Computed values

- orthorhombic scandium tungstate: DFT-r2SCAN average vibrational frequency of the scandium atoms 280 1/cm, average vibrational frequency of the tungsten atoms 204 1/cm, average vibrational frequency of the oxygen atoms 446 1/cm
- Y2Ti2SiO9 (space group C2/m): DFT-r2SCAN (remark: has imaginary modes; without LO-TO splitting) highest phonon wavenumber at q = 0 (without LO–TO splitting) 1083 1/cm
- Ca3YRhO6 (space group R-3c), at 300 K: DFT-r2SCAN frequency below which phonons contribute 50% of κL in 100 nm grains 92 1/cm, frequency below which phonons contribute 90% of κL in 100 nm grains 277 1/cm
- Ca5As3F (space group I4/mcm, No. 140): DFT-r2SCAN largest ωLO among the polar modes 365 1/cm
- Ca3AlSb3 (space group Pnma): r2SCAN+rVV10 (remark: without LO-TO splitting) highest phonon wavenumber at q = 0 (without LO–TO splitting) 307 1/cm
- Zr3P (space group P42/n, No. 86): DFT-PBEsol plasma frequency 1.7 eV, vF,rms 0.16 ×10⁶ m/s, sum of the spin-up and spin-down DOS at the Fermi energy 0.79 per eV per atom, λe-ph 0.47, transport electron-phonon coupling constant 0.46, λtr-weighted median phonon energy 18 meV
- Ba3IrO6 (space group P4/mnc, No. 128): DFT-r2SCAN magnetic moment per atom 0.00 μB per atom
- potassium diselenide (space group P-62m, No. 189): r2SCAN+rVV10 average vibrational frequency of the potassium atoms 116 1/cm, average vibrational frequency of the selenium atoms 108 1/cm
- BaB4S7 (space group Pmn21, No. 31): DFT-r2SCAN mean atomic volume 16.8 A^3/atom
- BaY2CoO5 (space group Pnma): DFT-HSE06 electronic contribution to the dielectric constant 4.19, refr. index 2.05, Δn 0.032, below-gap reflectance 0.118, high-frequency polarizability α∞ 15.3 Å³ per formula unit
- CaV3O8 (space group C2/m, No. 12), Ca 2p3/2 core level: DFT-HSE06 binding energy relative to the valence band maximum 343.61 eV
- Sr2Ca2Bi2S (space group I4/mmm, No. 139), electrons in the conduction band: r2SCAN with spin–orbit coupling (remark: The undoped crystal's own electrons and holes change the coefficient by 10 μV/K or more up to 10¹⁸ per cm³ at 900 K, and the second set's often at heavier doping and lower temperature too. Those values hang on the gap, and on giving electrons and holes the same relaxation time. r2SCAN usually makes a gap too narrow) 300 K Seebeck coefficient when doped to 1e+18 carriers per cubic centimeter -353 μV/K, 300 K Seebeck coefficient when doped to 1e+19 carriers per cubic centimeter -170 μV/K, 300 K Seebeck coefficient when doped to 1e+20 carriers per cubic centimeter -59 μV/K, 300 K Seebeck coefficient when doped to 1e+21 carriers per cubic centimeter -38 μV/K